Simulation summary

We ran r2SCAN for the defects, against the other code's G0W0 band edges on melilite-type Ge2O7Sr2Zn and found that its p-type doping limit above G0W0's valence-band top is 2.58 eV and its n-type doping limit below G0W0's conduction-band bottom is 0.57 eV.
We ran DFT-r2SCAN on the (110) facet of orthorhombic CoCuZr (Imma, #74) and found that its work function is 3.8 eV.